Computed values

1. amorphous Pb50Ti50 oxide: r²SCAN (remark: a learned potential made the glass) ε$_{s}$ 24.6
2. amorphous HfO$_{2}$-Y$_{2}$O$_{3}$-La$_{2}$O$_{3}$ (molar ratio 75.8:16.8:7.5): r²SCAN (remark: a learned potential made the glass) ε$_{s}$ 19.9
3. amorphous Si$_{0.94}$Ca$_{0.06}$O$_{0.74}$N$_{0.8}$: r2SCAN with HSE06's shift (remark: a learned potential made the glass) calculated Tauc-plot optical bandgap 5.11 eV, index of refraction (n) for 633 nm light 1.793
4. amorphous Ge41Ti27Nb26Al6 oxide: r²SCAN (remark: a learned potential made the glass) ε$_{s}$ 12.0